perovskite CdHfO3 by G0W0 with spin-orbit coupling → theoretical E_g 4.28 eV
Cd4MnTe5 [I-4], (210) surface by r2SCAN meta-GGA → surface energy per unit area 0.29 J/m2
La6UO12 [R-3] by phonons at Γ and the response to a field (r2SCAN) → AMSET input static dielectric constant ε_0 17.5, effective POP energy 61 meV
GdZn2 [Imma] by r2SCAN meta-GGA → maximum magnetic moment on an individual atom 7.25 μ_B, μ_0M_s 1.50 T, spin polarization ratio at the Fermi energy (absolute value) 14 %, magnetic energy difference ΔE = E_other − E_FM (lowest-energy other order) 11 meV per magnetic atom